First-principles data

- hexagonal Re(0001)/hexagonal CaAgP(10-10) interface: r2SCAN+rVV10 with HSE06 band edges (remark: this method failed a lab check: a barrier's change between two metals on one substrate) Φ_Bn -0.106 eV, Φ_Bp 0.247 eV
- TiSi on Ga2AsP(001): r2SCAN with HSE06 band edges (remark: this method failed a lab check: a barrier's change between two contacts on one III–V crystal; this method failed a lab check: a barrier's change between two nitrides or other such compounds on Si or Ge) Φ_Bn 0.935 eV, Φ_Bp 0.872 eV